Computed values

When YBiGeO5 in Pbca is calculated with HSE06, the theoretical electronic band gap is 4.8 eV.
We ran r2SCAN on CuFeCr4Se4S4 in F-43m and found that its theoretical electronic band gap is 0.3 eV.
We ran HSE06 on Rb6U2Mo4O21 in P-1 and found that its theoretical electronic band gap is 4.1 eV.
When NaCu2CmF8 in I422 is calculated with HSE06, the theoretical electronic band gap is 4.6 eV.